First-principles data

Task: estimate the mBEEF result for the (100) surface plane of MgAuZn2 (space group I4/mmm, No. 139) (10.1 Å slab) (remark: doubtful).
Answer: workfunction 4.28 eV